Calculated properties

Ca3HfSnO7 in I4mm | MACE-MPA-0 (machine-learned potential) | minimum optical phonon frequency ω_min at the Γ point (imaginary modes negative): -137.3 cm⁻¹